Calculated properties

Li₃Nb₂BiO₉ [P3̄m1, No. 164] / DFT (PBEsol) / mean electron effective mass: 0.42 electron masses
ZnAsS3 [C2/m] / r²SCAN+D3(BJ) / mean electron effective mass: 0.54 electron masses
Na₂ZrF₆ [P3̄1m, No. 162] / DFT (r2SCAN) (remark: doubtful) / mean electron effective mass: 6.23 electron masses
ordered Na₀.₂₅K₀.₇₅Br [Cmmm, No. 65] / DFT (r2SCAN) / mean electron effective mass: 0.38 electron masses
Zn₂Ge₂PAs₃ [C2, No. 5] / DFT (PBEsol) / mean electron effective mass: 0.04 electron masses
BaSr₂In₄O₉ [R32, No. 155] / MGGAC / mean electron effective mass: 0.33 electron masses
CdGaSbSe [R3m, No. 160] / hybrid DFT (HSE06) / mean electron effective mass: 0.06 electron masses
MgZn₄STe₄ [I4̄, No. 82] / LDA+U / mean electron effective mass: 0.12 electron masses